{"formula": "vacant O site in low-density amorphous InGaZnO4 (mass density 5.53 g/cm³)", "case": "simulation cell of 168 atoms, sample ID 6", "xc": "HSE06", "remark": "a learned potential made the glass; not checked against measurements; the RPA puts such levels lower in energy; corrected for the glass's own relaxation", "transition level below conduction band (+2/0, between each charge's most stable site) [eV]": 0.09}
{"formula": "amorphous In-Ga-Zn oxide (In:Ga:Zn = 1:3:2)", "case": "Ga atom (bonded to 4 O; to 5 O without the defect; 2.32 Å from the defect) at an O vacancy (charge +2; the missing O was bonded to 3 Ga; nearest metals Ga at 2.3 Å, Ga at 2.6 Å, Ga at 2.8 Å, Ga at 2.8 Å and Zn at 2.9 Å)", "xc": "LAK on r2SCAN geometries", "remark": "such values missed their lab check; a learned potential made the glass", "quadrupole coupling C_Q of ⁷¹Ga [MHz]": 21.8}
{"formula": "LaRhIn", "sg": "P-62m", "case": "r²SCAN geometry", "xc": "r2SCAN with spin–orbit coupling", "ballistic conductance per area (across the (0001) plane) [×10¹⁵ S/m²]": 0.502, "ballistic conductance per area (across the (10-10) plane) [×10¹⁵ S/m²]": 0.333, "ballistic conductance per area (across the (11-20) plane) [×10¹⁵ S/m²]": 0.338, "ballistic conductance per area (across the (10-11) plane) [×10¹⁵ S/m²]": 0.488}
{"formula": "amorphous InGaZnO_x (In/Ga/Zn molar ratio 10/1/1)", "case": "In atom (bonded to 6 O; 3.98 Å from the defect) at interstitial H (charge -1; as H on metal; nearest metals In at 1.9 Å, In at 1.9 Å, In at 2.4 Å, Zn at 2.7 Å and In at 3.0 Å)", "xc": "r2SCAN", "remark": "such values missed their lab check, which had only other elements; a learned potential made the glass; usually not the lowest form at this charge; the sign means little, as η is near 1", "quadrupole coupling C_Q of ¹¹⁵In [MHz]": -113, "field-gradient asymmetry η": 0.92}
{"formula": "an isolated pair of neutral Zr and Re atoms", "case": "lowest electronic state found, classical scattering by the repulsive part of the potential, by centre-of-mass energy", "xc": "scalar-relativistic MP2", "remark": "not checked against measurements; far from CCSD(T), as second order isn't enough", "momentum-transfer cross section (at 100 eV) [Å²]": 4.70, "momentum-transfer cross section (at 300 eV) [Å²]": 3.21, "momentum-transfer cross section (at 1000 eV) [Å²]": 1.90}
{"formula": "Si", "case": "nitrogen–oxygen complex (N_{i}–O_{i}), charge +1, atom: O with 3 Si at 1.77 to 1.83 Å, part of the defect", "xc": "PBEsol ΔSCF on r2SCAN geometries", "remark": "such values missed their lab check; one k-point can split like atoms by about 0.3 eV", "core-level O 1s binding-energy shift (relative to interstitial O at charge 0) [eV]": 1.95}
{"formula": "hexagonal ZnO (P63mc) with Lu substituting for 2.78% of the Zn atoms (1.2×10²¹ cm⁻³)", "case": "neutral dopants in a periodic supercell, lattice constants fixed at the undoped r2SCAN values, 3m site symmetry", "xc": "r2SCAN", "remark": "not checked against measurements", "mean nearest-neighbor distance of Lu [Å]": 2.068, "shortest nearest-neighbor distance of Lu [Å]": 2.063, "longest nearest-neighbor distance of Lu [Å]": 2.082, "displacement of Lu from the lattice site [Å]": 0.06, "mean nearest-neighbor distance of the replaced atom in the undoped host [Å]": 1.973}
{"formula": "a-Ga-Zn-O (cation ratio Ga:Zn = 1:5)", "case": "O atom (neighbours Zn at 1.93 Å (which has 3 O), Zn at 1.94 Å (4 O), Zn at 2.04 Å (4 O), Zn at 2.10 Å (4 O); 2.91 Å from the defect) at an O vacancy (charge +1; the missing O was bonded to 4 Zn; nearest metals Zn at 1.5 Å, Zn at 2.0 Å, Zn at 2.0 Å, Zn at 2.9 Å and Zn at 3.5 Å)", "xc": "HSE06 on r2SCAN geometries", "remark": "a learned potential made the glass; this form is never the stable one in HSE06", "net s spin on the atom (in its PAW sphere) [electrons]": 0.004, "net p spin on the atom (in its PAW sphere) [electrons]": 0.047}
{"formula": "reaction AlHI2(g) → AlI2(g) + H(g)", "xc": "B2GP-PLYP-D3(BJ)//ωB97X-D3(BJ)", "remark": "not checked against measurements", "bond dissociation energy at 0 K [eV]": 3.27}
{"formula": "monoclinic ZrO2", "sg": "P21/c", "case": "N on O's site next to interstitial H, charge 0, at a 3-fold site of O, C1 symmetry, local vibrational mode: the 2nd highest of 2, a bend or wag of H across its bond to N", "xc": "r2SCAN", "harmonic wavenumber [cm-1]": 876, "harmonic wavenumber (¹⁵N in place of ¹⁴N at the defect's N) [cm-1]": 872}
{"formula": "the reaction Ta((CH3)3CN)(N(CH3)2)3* → Ta(CH3C(CH2)(CH3)N)(N(CH3)2)3* + H* on Al-terminated Al3Ta(110)", "xc": "rev-vdW-DF2", "C-H distance in the transition state (breaking bond) [Å]": 1.56, "magnitude of the transition state's imaginary frequency (rigid slab) [cm-1]": 1396, "net Bader charge on the adsorbate in the transition state [e]": -2.18, "zero-point correction to the forward barrier [eV]": -0.19}
{"formula": "threefold-coordinated Ge atom with one dangling bond and three Ge neighbours, near the interface between GeO2 and Ge(001)", "case": "Ge side of interface 2, d = 1.5 Å", "xc": "HSE06", "remark": "one site in one model", "net spin moment (charge state 0) [μB]": 1, "length of the Ge atom's shortest bond, to Ge (charge state 0) [Å]": 2.422, "intrinsic atomic orbital (IAO) charge of the Ge atom (charge state 0) [e]": -0.05, "largest Hirshfeld spin of one atom, on Ge (charge state 0) [μB]": 0.55}
{"formula": "surface reaction HI(ads) → H(ads) + I(ads) on Cu(111)", "xc": "r2SCAN+rVV10//rev-vdW-DF2", "remark": "the same calculation in rev-vdW-DF2 missed its lab check; the path may rise further; only an estimate, as no saddle converged", "activation barrier from the adsorbed reactant [eV]": 0.01, "energy of the transition state relative to the gas-phase reactant [eV]": -0.45}
{"formula": "gaseous CuCp(C2H4)⁺", "case": "doublet, cation of: (cyclopentadienyl)(ethylene)copper", "xc": "ωB97X-D3(BJ)", "zero-point energy [eV]": 3.696}
{"formula": "a 4-atom Pd cluster on α-cristobalite SiO2(101) with 4.9 single silanols per nm²", "case": "lowest form found, unreacted with the surface", "xc": "HSE06+D3(BJ)//r2SCAN+rVV10", "remark": "the same calculation in r2SCAN+rVV10 missed its lab check; may include a change of the surface itself", "binding energy per atom against isolated adatoms (positive if bound) [eV]": 0.76, "binding energy per atom against free atoms (positive if bound) [eV]": 1.74, "energy to split into adsorbed clusters of 2 and 2 atoms [eV]": 2.31}
{"formula": "AuAl2", "sg": "Fm-3m", "case": "jump of one host Au atom into a neighboring Au vacancy, 4.25 Å hop along (0, 0.5, 0.5) in fractional coordinates", "xc": "PBEsol", "remark": "not checked against measurements", "energy barrier [eV]": 2.80}
{"formula": "bare (0001)-oriented ruthenium surface", "case": "C atom (in C10H24N3W; bonded to 3 H and C; one of 6 alike) of reacted W(NtBu)2(NMe2)2 (split into C10H24N3W (on Ru) and C2H6N (on Ru)), surface coverage 0.63 nm⁻²", "xc": "r2SCAN ΔSCF on r2SCAN+rVV10 geometries", "remark": "not checked against measurements; other products may be lower; a charge-transfer final state, so the main line may lie higher", "core-level C 1s binding-energy shift (relative to C bonded to 3 H and C in gaseous W(NtBu)2(NMe2)2, after adding the adsorbate-free surface's work function) [eV]": 0.26, "final-state (screening) part of the C 1s shift (relative to C bonded to 3 H and C in gaseous W(NtBu)2(NMe2)2, after adding the adsorbate-free surface's work function) [eV]": -1.54}
{"formula": "gas-phase reaction ZrCl4 + NH3 → ZrCl3(NH2) + HCl", "xc": "PBE0-D3(BJ)", "remark": "not checked against measurements; the saddle lies below the separated products; the barrier from the reactants' complex may be much higher", "activation enthalpy at 298 K (one step, from separated reactants) [kJ/mol]": 65.9, "activation entropy at 298 K and 1 bar (one step, from separated reactants) [J/(mol K)]": -130}
{"formula": "initially bare CoSi2(111), ending in a Si-Co-Si trilayer, after adsorbing 8.2 H per nm²", "case": "removal of one surface atom as SiH4(g), 1.10 nm^2 surface supercell", "xc": "RPBE//r2SCAN+rVV10", "remark": "not checked against measurements; an upper bound", "removal energy (at the easiest site found, with any ligands taken from the surface) [eV]": 2.18}
{"formula": "gas-phase reaction Hf(N(CH3)2)3Cp + SiH(NH2)3 → HfH(N(CH3)2)2Cp + Si(NH2)3(N(CH3)2)", "case": "second reactant: a molecular model of a hydride on nitride; surface modeled: silicon nitride", "xc": "ωB97X-D3(BJ)", "Hf-N distance (reacting bond in the first reactant) [Å]": 2.05, "Hf-N Mayer bond order (reacting bond in the first reactant)": 1.04, "Hirshfeld charge on the Hf in the first reactant [e]": 0.63, "Si-H distance (reacting bond in the second reactant) [Å]": 1.49, "Si-H Mayer bond order (reacting bond in the second reactant)": 0.95, "Hirshfeld charge on the Si in the second reactant [e]": 0.42}
{"formula": "interstitial H at the interface between SiO2 and Si0.75Ge0.25(110) strained to the Si lattice", "case": "0.1 Å deep in Si0.75Ge0.25 from interface 2, bonded to 2 Si in the +1 charge state and to 1 Si in the -1 state", "xc": "HSE06", "remark": "one site in one model; its depth differs with its charge; this method missed its lab check; includes rebonding", "mass-weighted displacement ΔQ between the charge states (+1/-1) [amu^½ Å]": 7.0}
{"formula": "MgCp2 adsorbed on fluorinated monoclinic HfO2(001), with 7.6 bridging F per nm²", "case": "not dissociated, surface concentration 0.95E14 cm-2", "xc": "RPBE-D3//r2SCAN+rVV10", "remark": "not checked against measurements; partly dissociated, with a bond stretched by over 18%; one of several forms of this termination; the surface is metastable, as it has a lower form", "adsorption energy (negative if bound) [eV]": -1.25}
{"formula": "LaPt", "sg": "Cmcm", "case": "r2SCAN structure, axes a < c < b", "xc": "r2SCAN with spin–orbit coupling", "ballistic conductance per area (across the (111) plane) [×10¹⁵ S/m²]": 0.677}
{"formula": "zinc-blende Si0.5Ge0.5", "case": "boron incorporated on the silicon sublattice, ordered alloy, lowest-energy configuration for each charge state", "xc": "DD-r2SCAN", "remark": "the same atoms are lower as another defect; not checked against measurements", "isotropic principal value of the elastic dipole (positive if it expands the crystal) (charge -1, Fermi level at the valence band top) [eV]": -9.2}
{"formula": "decomposition of Al(N(CH3)2)2* to Al(N(CH3)2)* and N(CH3)2* on the Al/Co-terminated (110) surface of CoAl", "xc": "optB88-vdW//rev-vdW-DF2", "remark": "the same calculation in rev-vdW-DF2 missed its lab check", "activation barrier from the adsorbed reactant [eV]": 0.65}
{"formula": "substitutional N2 on the Se site in a freestanding 2H-MoSe2 monolayer", "xc": "rev-vdW-DF2", "most stable charge with Fermi level in mid gap [e]": 0.00}
{"formula": "Ti5Si3", "sg": "P63/mcm", "case": "(10-10) surface, outer planes as cut: Ti2/Ti2/Ti2Si2/Ti2 at depths of 0.0/0.5/2.2/3.8 Å", "xc": "rev-vdW-DF2", "remark": "not checked against measurements", "work function [eV]": 4.04, "measured": "Ti5Si3 (P63/mcm): work function = 3.71 eV"}
{"formula": "lithium- and gallium-codoped wurtzite ZnO, with 25% and 25% of cation sites occupied, respectively", "case": "zero stress, one Zn24Li12Ga12O48 special quasirandom structure (SQS)", "xc": "r2SCAN+rVV10", "remark": "not checked against measurements", "static permittivity perpendicular to c (at fixed strain)": 8.75, "static permittivity along c (at fixed strain)": 9.31}
{"formula": "Rh", "sg": "Fm-3m", "case": "interstitial H at the intrinsic stacking fault on (111)", "xc": "r2SCAN", "remark": "not checked against measurements", "segregation energy (on the lowest site in the fault, negative if bound) [eV]": 0.002}
{"formula": "aqueous conversion of [Ce(H2PO4)(OH)(H2O)6]²⁺ (dodecahedral, singlet, ligand bound by 1 phosphoryl O, protonated at phosphoryl O ×2) to [Ce(H2PO4)(OH)(H2O)5]²⁺ (square antiprismatic, singlet, ligand bound by 2 phosphoryl O, protonated at phosphoryl O ×2)", "case": "balanced by liquid water; ligand, in any protonation state: phosphate", "xc": "r2SCAN-D4/SMD//B3LYP-D4 with no outer waters", "remark": "not checked against measurements", "standard Gibbs energy change at 25 °C [kJ/mol]": 1.4}
{"formula": "W (110), bare", "case": "tetrakis(dimethylamido)hafnium adsorbed on a full inhibitor layer of 1,3-diisopropylimidazol-2-ylidene (bound by IiPr → C9H15N2* + ½ H2; 1.3 per nm²), 1.48 nm² slab cell, gas phase at 10 Pa", "xc": "transition-state theory on rev-vdW-DF2//r2SCAN+rVV10", "remark": "not checked against measurements; the reference layer relaxed to a lower form; with estimated vibrations", "log10 of the equilibrium fractional coverage by the intact molecule, ignoring reactions (250 °C)": -7.2}
{"formula": "gas-phase reaction Pd(Me-amd)2 + H2O → Pd(OH)(Me-amd) + HMe-amd", "case": "Me-amd: N,N'-dimethylacetamidinato", "xc": "ωB97M-V//PBE0-D3(BJ)", "remark": "not checked against measurements", "reaction enthalpy at 298 K [kJ/mol]": 131.2, "Gibbs energy of reaction at 298 K and 1 bar [kJ/mol]": 116, "Gibbs energy of reaction at 500 K and 1 bar [kJ/mol]": 103, "Gibbs energy of reaction at 700 K and 1 bar [kJ/mol]": 88}